We ran DFT-r2SCAN on the neutral Ge vacancy (V_Ge) (site 3 of 5) in trigonal GeC (P3m1, trigonal) (30 atoms per supercell) (remark: doubtful: the moment doesn't fit the electron count, so bands are partly filled on this k-mesh) and found that its net spin moment of the cell is 3.521 μB and its largest spin moment on one atom is 0.519 μB.